r2SCAN+rVV10 gives NiBSb2 (Cmmm) a crystal density of 6.90 g/cm^3, a cohesive energy E_c of 4.09 eV atom⁻¹ and a DOS at E_F of 0.445 per eV per atom.